{"formula": "Al₂BiLaO₆", "sg": "I4̄2m, tetragonal", "xc": "MACE-MPA-0 (machine-learned potential)", "remark": "without LO-TO splitting", "highest phonon wavenumber at q = 0 (without LO–TO splitting) [cm⁻¹]": 711}
{"formula": "CN₄Ta₂V₃", "sg": "I4/mmm, tetragonal", "xc": "GGA-PBEsol", "density [g/cm^3]": 10.24, "⟨d_NN⟩ [Å]": 2.044, "unit-cell parameter a [Å]": 2.981, "unit-cell edge length c [Å]": 21.27, "mean bond length between the V site and its 6 nearest neighbours [Å]": 2.093}
{"formula": "α-tin", "xc": "PBE+D3(BJ)", "polycrystalline Poisson's ratio ν (Hill average)": 0.277, "Vickers hardness H_V from an empirical formula [GPa]": 3.126, "polycrystalline longitudinal sound velocity [km/s]": 3.479, "polycrystalline shear wave velocity [km/s]": 1.931, "Debye temperature (elastic) [K]": 194.8, "measured": "Debye temperature = 210 K (gray, calorimetric, low-temperature limit); Sn (I41/amd): Poisson's ratio = 0.33 (293 K, annealed), Vickers hardness = 5 kgf/mm², or 0.049 GPa (typical value), transverse speed of sound = 1.67 km/s (293 K, isotropic solid); Sn (phase not stated): longitudinal speed of sound = 3.32 km/s (bulk (plate) velocity)"}
{"formula": "B4 zinc oxide", "case": "+1.8% shear strain between [1-100] and [0001]", "xc": "GGA-PBE", "⟨d_NN⟩ [Å]": 2.002, "shortest Zn–X distance (X in the first shell) [Å]": 2.002, "longest Zn–X distance (X = first-shell neighbor) [Å]": 2.011}